Crystal  Case  Method  Remark  Result
amorphous In-Ga-Zn-O (In:Ga:Zn = 3:2:1)  In atom (bonded to 5 O; 3.18 Å from the defect) at an O vacancy with two H 2.1 and 4.1 Å away (charge +2; as one H on metal and a hydroxyl; the missing O was bonded to 1 In and 2 Ga; the metals nearest to the vacant site are Ga at 2.4 Å, In at 2.5 Å, Ga at 2.6 Å, In at 3.2 Å and In at 3.3 Å)  DFT (r2SCAN)  not checked against measurements; a learned potential made the glass; without the cell's charged background, about 0.2 eV higher per unit of positive charge; with the core hole its sign may differ  initial-state In 1s core-level shift (CLS) from the mean In binding energy in the defect-free film 0.54 eV; defect-induced initial-state shift in the In 1s binding energy of the same atom 0.13 eV
SiO2 on Si0.5Ge0.5(001) pseudomorphic to Si  Si atom (bonded to 2 Si at 2.31 to 2.34 Å and 1 Ge at 2.44 Å; 0.0 Å from the defect's centre; 0.7 Å into the Si0.5Ge0.5 from the interface) at a Si dangling bond (backed by two Si and one Ge, a centre of the Pb family) (charge -1; 0.7 Å into the Si0.5Ge0.5 from the interface) in a stack  r2SCAN ΔSCF on HSE06 geometries  atoms' shifts narrowly missed their lab check; one small model of the interface; the alloy is an ordered stand-in; the frozen core made Si's shifts 12% too large in test molecules  shift in the silicon 2p core-electron binding energy from its mean inside the pristine Si0.5Ge0.5 -1.41 eV
Nb substituting for W next to C substituting for Se in free-standing single-layer 2H-WSe2  -  hybrid DFT (HSE06)  not checked against measurements  binding energy (positive means attraction) for neutral pair from neutral constituents 0.00 eV
a-In-Ga-O (cation ratio In:Ga = 1:1)  O atom (bonded to 3 Ga; 2.38 Å from the defect) at an O vacancy with one H 3.2 Å away (charge -1; as H on metal; the missing O was bonded to 1 In and 2 Ga; the metals nearest to the vacant site are In at 1.7 Å, Ga at 1.7 Å, Ga at 2.2 Å, Ga at 2.6 Å and Ga at 3.5 Å)  DFT (r2SCAN)  not checked against measurements; a learned potential made the glass; metals trap two of the electrons, and in HSE06 such forms are almost never as stable as charge +1; includes a lasting rearrangement of the glass; without the cell's charged background, about 0.2 eV higher per unit of positive charge; with the core hole its sign may differ  initial-state O 1s core-level shift (CLS) from the mean O binding energy in the defect-free film 0.07 eV; defect-induced initial-state shift in the O 1s binding energy of the same atom 0.32 eV